{"formula": "amorphous phase of InGaZnO4 (270 K/ps quench)", "case": "O atom (neighbours Ga at 1.82 Å (which has 4 O), In at 2.14 Å (5 O), In at 2.20 Å (6 O)), melt-quench model no. 4, without defects", "xc": "DFT-r2SCAN", "remark": "not checked against measurements; a learned potential made the glass", "initial-state O 1s binding energy relative to the average for oxygen in the defect-free film [eV]": -0.52}